Computed values

According to LDA, a tetragonal Pb5S2Se2Te(100) slab [I4mm, #107] (8.6 Å thick) (remark: doubtful: it includes the strain energy of another functional's geometry) has an E_surf of 0.39 J/m^2.
At the EAM (force field) level, a (010) slab of orthorhombic TaWMo intermetallic [Cmmm, #65] (6.8 Å thick) shows an E_surf of 2.29 J/m^2.
According to PET-MAD-S 1.6 (machine-learned potential), a B2 WMo(110) slab (17.9 Å thick) has an E_surf of 3.23 J/m^2.
According to rVV10, Pd_Ni in orthorhombic hafnium nickel silicide HfNiSi2 [Pmn2_1, #31] (doped with 25% palladium) has a N(E) within ~0.4 eV of E_F of 0.310 states/eV per atom.
According to PBEsol, a chalcopyrite silver selenogallate(110) slab (6.3 Å thick) has a calculated direct band gap of 1.321 eV. Measurements on bulk AgGaSe2 (I-42d) find a band gap of 1.8 eV.
At the MS2 level, monoclinic TlGaAl2 intermetallic [P2/m, #10] shows a N(E) within ~0.4 eV of E_F of 0.427 states/eV per atom.
According to rSCAN, Pd3PtGe2Si2 [Pm] (remark: doubtful: it includes the strain energy of another functional's geometry) has an alloy formation enthalpy from the Pmn21 parent compounds Pd2GeSi and Pt2GeSi of -4.879 meV atom⁻¹.
At the vdW-DF level, monoclinic SnGe2O6 [C2, #5] shows a V/N of 15.6 Å^3/atom.
According to PBE+D3, an orthorhombic GaB2As3(100) slab [Imm2, #44] (3.6 Å thick) has a VBM depth below vacuum of 5.25 eV.
According to SevenNet-l3i5 (machine-learned potential), monoclinic iron nickel boride Fe3Ni5B4 [Pm, #6] has a G_VRH of 86.51 GPa, a Hill-averaged Young's modulus of 228.7 GPa, a highest Gamma-point phonon wavenumber of the calculated cell of 544.3 1/cm and an alloy formation enthalpy from the I4/mcm parent compounds Ni2B and Fe2B of 50.4 meV atom⁻¹.
At the r2SCAN level, Mn_Sc in a sheet of ScBiSb2Se6 (1/4 substitution) (remark: doubtful) shows an EA of 5.75 eV.
At the PET-OMat-S (machine-learned potential) level, neutral V_Al (site 3 of 3) in monoclinic BaSrAl8 intermetallic [C2/m, #12] (supercell size: 30 atoms, reference: pure elements) shows an E_f of 1.06 eV.